Calculated properties

PBE run on NbAs2 [C2/m], (010) surface, 3.4 Å film finished: average distance from each atom to its closest neighbor = 2.460 Å, geometric slab thickness excluding atomic radii = 3.467 Å, shortest interatomic distance = 2.438 Å
PBE run on β-BaZn₂As₂ [I4/mmm, No. 139], As_Zn[0], 25-atom supercell finished: near-Fermi-level density of states (DOS, window half-width ≈ 0.4 eV) = 0.156 states/eV per atom
PBE run on (110)-oriented L10 NiPt surface [P4/mmm, No. 123], film thickness 11.5 Å finished: net spin moment = 0.6 μ_B/atom
r²SCAN+rVV10 run on 4H-SiC, V_C[0] (site 1 of 2), Si-rich environment, 72 atoms per supercell (remark: doubtful: it includes the strain energy of another functional's geometry) finished: E_form = 4.6 eV
SevenNet-l3i5 (machine-learned potential) run on (100)-oriented orthorhombic Nb1 O4 Ru1 surface [Cmmm, No. 65], film thickness 9.7 Å finished: E_surf = 1.2 J m⁻²
PBE run on A15 Mo₃Si [Pm-3n, No. 223], Bi_Si, on 1 of 8 sublattice sites (remark: doubtful) finished: energy of substitution = 3.6 eV
r2SCAN run on tetragonal Hf3 Si2 [P4/mbm, No. 127], V_Hf[0] (6-fold site), 30-atom supercell finished: near-Fermi-level density of states (DOS, window half-width ≈ 0.4 eV) = 0.614 states/eV per atom
PBEsol run on hexagonal Li1 N1 Ru1 [P6₃mc, No. 186], Li_Ru[0], +1.6% biaxial epitaxial strain on (0001) (ordered-phase indexing), 24-atom simulation cell finished: average outward displacement of the defect's nearest neighbors = 0.136 Å, maximum atomic displacement in the host lattice = 0.593 Å
PBE run on tetragonal Ca1 H4 Mg1 [I4₁md, No. 109] finished: harmonic mean of the directional hole effective masses = 1.278 m_e
PBEsol run on Cu4Ag2GaSn [Amm2] finished: E_f = 0.0 eV atom⁻¹
PBE run on tetragonal Na1 P1 Zn1 [P4/nmm, No. 129], Ga_Zn, 1-in-8 doping, with +3% equibiaxial strain parallel to (001) finished: lattice parameter along the a axis = 4.190 Å, c-axis length = 6.770 Å, mean dopant–neighbour distance over the 4 closest atoms = 2.514 Å, atomic volume change ΔΩ/Ω0 = -0.313 %
LDA run on rhombohedral Ga2 N1 P1 [R3m, No. 160] (remark: doubtful: it includes the strain energy of another functional's geometry) finished: E_f = -0.3 eV atom⁻¹